DFT results

| compound | case | method | net magnetic moment μ [μB per atom] |
|---|---|---|---|
| CoO$_{2}$ | atomically thin sheet, bilayer, 180° twist, O on top of Co | DFT (LDA) | 0.27 |